Computed values

The point defect Zn_Mn (8-fold site) in Al4Mn3 in I4/mmm (1 of 15 replaced) was studied in GGA-PBEsol, where its energy of substitution equals 1.44 eV. Within SevenNet-l3i5 (machine-learned potential), Zn substituting for Ni (site 1 of 3) in CoNi3CuAl5 in P4mm (1 in 12) is found to have an energy of substitution of 1.36 eV. The point defect Ta_Pb (site 1 of 2) in Pb3O4 in Pbam (1 of 12 replaced) was studied in r²SCAN+rVV10, where its energy of substitution equals -6.66 eV. Zn substituting for Al (site 1 of 2) in GaAl3As4 in I-42m (1 in 15) was studied in GGA-PBEsol (remark: doubtful), where its energy of substitution equals 1.11 eV. Within HSE06 hybrid DFT, Ga substituting for Hg in MgCdHg2Te4 in I-42m (1 in 8) (remark: doubtful: it includes the strain energy of another functional's geometry) is found to have an energy of substitution of 0.54 eV. Pb substituting for Sr (10-fold site) in Sr3SiO5 in I4/mcm (1 in 12) was studied in SCAN (remark: doubtful: it includes the strain energy of another functional's geometry), where its energy of substitution equals 4.56 eV. Within GGA-PBEsol, Ge substituting for Si in CaMnRuSi2 in I-4m2 (1 in 10) is found to have an energy of substitution of 0.33 eV. Within r²SCAN+SOC, the point defect La_Nb in D022 Al3Nb (1 of 9 replaced) is found to have an energy of substitution of 3.01 eV. Within r2SCAN meta-GGA, the point defect N_O in IrCaSr3O6 in R-3c (1 of 24 replaced) (remark: doubtful: the cells may differ in a second way, such as a distortion that only some of them made, so their differences needn't come from the stated change) is found to have an energy of substitution of 3.58 eV. Within rev-vdW-DF2, the point defect Cd_Ti in L12 Pt3Ti in Pm-3m (1 of 8 replaced) (remark: doubtful: it includes the strain energy of another functional's geometry) is found to have an energy of substitution of 1.83 eV. Within PET-OMAD-S (machine-learned potential), the point defect Ga_Cd in Zn2Cd2SSe3 in Amm2 (1 of 8 replaced) is found to have an energy of substitution of 0.35 eV. Zn substituting for Ag in Ca3Ag3As2Sb in P31m (1 in 18) was studied in HSE06 hybrid DFT (remark: doubtful), where its energy of substitution equals 0.79 eV.